Simulation summary

r2SCAN+rVV10 run on Y2NbS5 (P1) finished: V/N = 19.8 Å3/atom
r2SCAN run on triclinic Gd3Y5O12 (P1) finished: shear modulus G = 63 GPa, Young's modulus of elasticity = 165 GPa
r2SCAN+rVV10 run on Sn(OH)Br (P21/m) finished: magnetic moment = 0.00 μ_B/atom
r2SCAN+U run on orthorhombic CrWO4 (Cmmm) finished: incompressibility = 245 GPa
r2SCAN run on Ca2Fe2TaN5 (Pbam) finished: V/N = 12.1 Å3/atom
r2SCAN run on CaFe2As2 (I4/mmm) finished: volumetric mass density = 5.39 g cm⁻³, energy relative to competing phases = 7 meV/atom, E_coh = 4.01 eV per atom, electronic density of states at the Fermi level N(EF) = 0.11 per eV per atom
r2SCAN+rVV10 run on triclinic Mg3WP4 (P-1) finished: calculated Eg^dir = 0.78 eV
r2SCAN run on tetragonal titanium diantimonide (I4/mcm) finished: magnetic moment = 0.00 μ_B/atom
r2SCAN run on monoclinic TiGe2N4 (P21/m), non-spin-polarized finished: E_f = -0.59 eV per atom
r2SCAN run on CoCuGa2 (Fm-3m), (110) surface finished: surface energy = 0.92 J/m^2
r2SCAN+rVV10 run on monoclinic Ba4CuN3 (P2/m) finished: volumetric mass density = 5.12 g cm⁻³, energy relative to competing phases = 48 meV/atom, E_coh = 4.00 eV per atom, electronic density of states at the Fermi level N(EF) = 0.20 per eV per atom
r2SCAN+DMFT at 600 K with a fixed double counting, paramagnetic run on Mn2IrH6 (R-3m), double counting: fixed, bands: r2scan, kelvin: 600 finished: band gap of the paramagnetic state from DMFT = 0.0 eV, largest long-lived local moment along one axis in paramagnetic DMFT = 4.04 μB, largest instantaneous local magnetic moment along one axis from DMFT = 4.11 μB
r2SCAN+rVV10 run on hexagonal Mn3AlAs3 (P63mc) finished: magnetic moment = 0.00 μ_B/atom
r2SCAN run on monoclinic Sr2WO4S (P2/c) finished: E_f = -2.71 eV per atom
r2SCAN run on SrCuScF6 (P-1) finished: volumetric mass density = 4.71 g cm⁻³, energy relative to competing phases = 66 meV/atom, E_coh = 5.23 eV per atom
r2SCAN+rVV10 run on orthorhombic LaRhAuZn (Pmma) finished: shear modulus G = 26 GPa, Young's modulus of elasticity = 71 GPa
r2SCAN run on Ba2CuO2(BO3) (Pnma), no spin finished: E_f = -2.36 eV per atom
r2SCAN+U+rVV10 run on cuprite red copper oxide finished: magnetic moment = 0.00 μ_B/atom
r2SCAN run on PdAgGa2 (C2/m) finished: E_f = -0.32 eV per atom
r2SCAN+rVV10 run on orthorhombic Bi2Zn2Mn3In4Te8 (Pmm2) finished: noncollinear stabilization energy relative to the most stable collinear configuration = 3.0 meV per magnetic atom, frozen-geometry noncollinear (NCL) energy gain = 3.1 meV per magnetic atom, noncoplanar stabilization energy relative to the most stable coplanar or collinear spin configuration = 0.0 meV per magnetic atom, energy lowering from the trial's own spin structure to the most stable one found, whether collinear or non-collinear = 3.0 meV per magnetic atom, angle between the nearest non-collinear spins = 107 deg, net magnetic moment per magnetic atom with unconstrained spin directions = 0.31 μB
r2SCAN run on cubic MgTi3O6 (Ia-3) (remark: the magnetic order is undecided) finished: magnetic moment = 0.18 μ_B/atom
r2SCAN run on NaCaBi (P4/nmm) finished: relative energy of the MgAgAs-type (half-Heusler) polymorph = -2 meV/atom
r2SCAN run on monoclinic CsCe(CN2)2 (C2/c) finished: incompressibility = 43 GPa
r2SCAN+rVV10 run on cubic Ag2InAs (F-43m) finished: E_f = 0.16 eV per atom